Crystal & Symmetry & Theory & Remark & Net moment [μB/atom] & experiment \\
\hline
tetragonal UB₄ (uranium tetraboride) & P4/mbm, no. 127 & RPBE & in its own antiferromagnetic order & 0.00 & - \\
CuF & F-43m & SCAN & - & 0.04 & - \\
full-Heusler Mn₂VGa & - & vdW-DF2 & - & 0.49 & saturation moment per atom 0.415 μB (L2_1) \\
Heusler Ni₂TiSn & - & OFR2 & - & 0.00 & - \\
hexagonal PrNi₅ & P6/mmm, no. 191 & MS2 & 4f moments left out & 0.35 & - \\
cubic Eu₃S₄ (europium(II,III) sulfide) & I-43d, no. 220 & optB86b-vdW & - & 2.71 & - \\
cubic Sr (strontium) & Fm-3m, no. 225 & PBE0 & - & 0.00 & - \\
LiNiPO4 & Pnma & AM05 & in its own antiferromagnetic order & 0.00 & - \\
filled skutterudite CaFe₄Sb₁₂ & - & HSEsol & in its own antiferromagnetic order & 0.00 & - \\
rhombohedral LuCo₃ & R-3m, no. 166 & vdW-DF2 & - & 0.91 & - \\
KEuSiS4 & P21 & BLYP & - & 0.86 & - \\
corundum-type vanadium sesquioxide & - & vdW-DF3-opt2 & - & 0.44 & - \\